DFT results

PtLa3 [Pnma]; r2SCAN; hyperbolic window width 0.00 eV; interband ε2 averaged over 800–2500 nm 55
Zn6TiSc [P-6m2]; r2SCAN; hyperbolic window width 0.00 eV; interband ε2 averaged over 800–2500 nm 45
SnInPt4La2 [P-3m1]; r2SCAN; hyperbolic window width 0.00 eV; interband ε2 averaged over 800–2500 nm 31
PdIr2Rh4 [R-3m]; r2SCAN; hyperbolic window width 0.00 eV; interband ε2 averaged over 800–2500 nm 87
GaCu5Sc6 [Cmmm]; r2SCAN; hyperbolic window width 0.00 eV; interband ε2 averaged over 800–2500 nm 22
Pd3NiCa2Ge4 [P-4m2]; r2SCAN; hyperbolic window width 0.00 eV; interband ε2 averaged over 800–2500 nm 38
YScP2 [P4/mmm]; r2SCAN; hyperbolic window width 0.00 eV; interband ε2 averaged over 800–2500 nm 7.6
YRhSb2 [P4/nmm]; r2SCAN; hyperbolic window width 0.00 eV; interband ε2 averaged over 800–2500 nm 44
AlFe2Y2 [P4/mbm]; r2SCAN; hyperbolic window width 0.00 eV; interband ε2 averaged over 800–2500 nm 36
Sn3Rh4MgSr2 [P-4m2]; r2SCAN; hyperbolic window width 0.00 eV; interband ε2 averaged over 800–2500 nm 37
LaSc2Zr [R3m]; r2SCAN; hyperbolic window width 0.00 eV; interband ε2 averaged over 800–2500 nm 47
YAgAu2Zn2 [P-3m1]; r2SCAN; hyperbolic window width 0.00 eV; interband ε2 averaged over 800–2500 nm 39